DFT results

When the reaction Ru(EtCp)* + H2 → RuH(EtCp)* + H* (with that H on an atom that held the fragment) on amorphous SiO2 with 4.1 OH per nm², carrying the product of O-H* + Ru(EtCp)(dmpd) → O-Ru(EtCp)* + Hdmpd (1.45 nm² cell, gas at 10 Pa) is calculated with transition-state theory on rev-vdW-DF2//r²SCAN+rVV10 (remark: not checked against measurements; one patch of a glass that a learned potential made; the precursor's own reaction is doubtful; the reference surface isn't in its lowest form; the reference surface relaxed to a lower form; the slab has a lower form), the log10 of the rate constant from the adsorbed state in s⁻¹ at 250 °C is 5.0. We ran transition-state theory on ωB97M-V//r²SCAN+rVV10 on the reaction Ru(PhEt)(Et-chd·H)* + H2 → RuH(PhEt)* + Et-chd·H2 on amorphous Al2O3 (7.2 OH/nm²) after the reaction O-H* + Ru(PhEt)(Et-chd) → O-Ru(PhEt)(Et-chd·H)* (1.11 nm² cell, gas at 10 Pa) (remark: not checked against measurements; a higher saddle may lie on the way; a lower path may exist; its electronic state is in doubt; one patch of a glass that a learned potential made; the slab has a lower form; with estimated vibrations) and found that its log10 of the rate constant from the adsorbed state in s⁻¹ at 250 °C is -4.1.